DFT results

PBEsol predicts that monoclinic ordered In0.2Al0.8As0.2P0.2Sb0.6 [Cm] has a mixing energy relative to InAl4As2Sb3 and InAl4P2Sb3 in the Cm structure of 0.413 meV atom⁻¹.